* orthorhombic InSnF₃ in Cmc2₁, orthorhombic: r2SCAN band gap E_g neglecting spin-orbit coupling (r2SCAN) 2.64 eV
* hexagonal SmRh₃ in P6₃/mmc, hexagonal: r2SCAN reflectance at a wavelength of 450 nm 59 %, reflectance at a wavelength of 550 nm 67 %, reflectance at a wavelength of 633 nm 67 %, reflectance at a wavelength of 650 nm 67 %